Simulation summary

crystal  symmetry  case  method  average nearest-neighbour interatomic distance [Å]  smallest first-neighbour distance of sulfur [Å]  largest S–ligand distance in the first coordination shell [Å]
Y6CP2S3  C2/m  +4.5% shear deformation between [100] and [010]  r²SCAN  2.665  2.758  2.985